Simulation summary

Q: What does EAM (force field) give for orthorhombic intermetallic TiTaWMo [Cmm2]?
A: The Hill shear modulus is 86.23 GPa, the polycrystalline Young's modulus (Hill) is 226.4 GPa, the Hill-averaged Poisson ratio is 0.313, the polycrystalline longitudinal elastic wave velocity v<sub>l</sub> is 5.001 km/s, the S-wave velocity of the polycrystalline material is 2.611 km/s and the elastic Debye temperature θ<sub>D</sub> is 340.3 K.

Task: estimate the SevenNet-0+D3(BJ) (machine-learned potential) result for monoclinic aluminum selenide Al<sub>2</sub>Se<sub>5</sub> [C2/m] (-3% uniaxial strain along [010], other dimensions held) (remark: without LO-TO splitting).
Answer: maximum zone-center phonon frequency (no LO-TO splitting) 407 cm⁻¹

Task: estimate the r2SCAN result for orthorhombic ordered Ge<sub>0.5</sub>Si<sub>0.5</sub>O<sub>2</sub> [Cmmm] (at 6 GPa).
Answer: computed direct gap E<sub>g</sub>,dir 4.261 eV

Q: What does optB88-vdW give for hexagonal intermetallic V<sub>4</sub>In<sub>3</sub> [P6/mmm] (remark: not the ground state; doubtful)?
A: The formation energy from the elements is 0.5 eV atom⁻¹.

Q: What does PBEsol give for tetragonal Co<sub>4</sub>Ni<sub>4</sub>AsP<sub>3</sub> [I4mm] (at 5 GPa)?
A: The atomic volume is 11 Å³ per atom.

Task: estimate the OFR2 result for K2TaNbO6 [Imm2].
Answer: atomic volume 13 Å³ per atom

Q: What does Hartree-Fock give for monoclinic zinc nitride ZnN<sub>6</sub> [P2<sub>1</sub>/c] (+2% biaxial strain in the (001) plane, other dimensions held)?
A: The computed direct gap E<sub>g</sub>,dir is 12.90 eV.

Q: What does PET-OMAD-S (machine-learned potential) give for orthorhombic B<sub>5</sub>N<sub>3</sub>Sb<sub>2</sub> [Imm2]?
A: The formation energy from the elements is -0.1 eV atom⁻¹.

Q: What does PET-OMat-S (machine-learned potential) give for tetragonal sodium barium sulfide Na<sub>2</sub>BaS<sub>2</sub> [I4/mmm]?
A: The atomic volume is 25 Å³ per atom.

Task: estimate the r2SCAN result for orthorhombic VNbSiGe [Pmm2] (on the lattice of TiNbSiGe).
Answer: density of states within about 0.2 eV of the Fermi energy 0.650 states/eV per atom, ⟨v<sub>F</sub>⟩ 4.701 10⁵ m/s, Drude plasma energy ħω_p averaged over directions 5.285 eV and directionally averaged resistivity–mean free path product 9.502 10⁻¹⁶ Ω m²

Q: What does OFR2 give for Zr2Mo [Fmmm]?
A: The atomic volume is 20 Å³ per atom.

Task: estimate the LDA result for rhombohedral CdAlAsS [R3m].
Answer: lowest optical phonon frequency at Γ (imaginary shown as negative) 56.11 cm⁻¹

Task: estimate the HSE06 result for monoclinic Cu<sub>2</sub>Ga<sub>2</sub>STe<sub>3</sub> [C2] (+1% biaxial strain in the (001) plane).
Answer: maximum first-shell Ga–neighbour separation r<sub>max</sub> 2.647 Å and strain component in the direction normal to (001) -0.878 %

Q: What does PBEsol give for orthorhombic intermetallic La<sub>2</sub>Au<sub>3</sub>Ag [Pmm2]?
A: The B<sub>0</sub> is 79 GPa.

Q: What does PET-MAD-S 1.6 (machine-learned potential) give for trigonal thallium lead gallium fluoride TlPbGaF<sub>6</sub> [P3]?
A: The Hill shear modulus is 11.65 GPa, the polycrystalline Young's modulus (Hill) is 28.44 GPa, the c<sub>11</sub> is 56.03 GPa, the c<sub>12</sub> is 28.34 GPa, the c<sub>13</sub> is 7.61 GPa and the c<sub>33</sub> is 10.83 GPa.

Q: What does r²SCAN+D3(BJ) give for trigonal TiMo<sub>3</sub>S<sub>6</sub>Te<sub>2</sub> [P3m1] (+1.5% biaxial strain in the (0001) plane)?
A: The atomic volume is 20 Å³ per atom.